Calculated properties

PBE run on zinc-blende FeN [No. 216], +0.8% uniaxial deformation along [110] finished: density of states within about 0.2 eV of the Fermi level = 0.654 states/eV per atom, mean Fermi velocity = 3.648 10⁵ m/s, energy relative to the unstrained cell = 0.419 meV/atom, uniaxial stress, positive in tension = 1.894 GPa
PBEsol run on CuInW₂O₈ (copper indium tungsten oxide) [No. 15], (001) biaxial strain, ε∥ = +1%, ε⊥ = 0 finished: energy relative to the unstrained cell = 1.539 meV/atom, mean in-plane stress, positive in tension = 2.598 GPa
PBE run on Ca2YInTe5 [P21] (remark: without LO-TO splitting) finished: top optical phonon = 204 cm-1
r2SCAN run on Ti₂MoCN₂ [No. 164], +2.4% uniaxial deformation along [1-100] finished: mean transverse strain = -0.599 %